an As vacancy near the interface of HfO2 on GaAs(110), 7.1 Å into the GaAs from interface 1, the upper (110) face of GaAs against HfO2, at a site bonded to 4 Ga by DFT-r2SCAN (remark: one site in one model; shallow levels aren't counted; the defect moves or rebonds away from this site) => lowest-energy charge state with the Fermi level at the GaAs valence band edge 1 e, q (EF at GaAs CBM) -3 e
As vacancy decorated with 2 F near the interface of Al₂O₃ on an As-terminated GaAs(001) substrate, 0.7 Å deep in GaAs, interface 1, top As-terminated GaAs(001)/Al₂O₃ interface by HISS (remark: one site in one model; shallow levels aren't counted; includes a wider rearrangement of the stack; the defect moves or rebonds away from this site) => lowest-energy charge state with the Fermi level at the GaAs valence band edge 1 e, q (EF at GaAs CBM) -1 e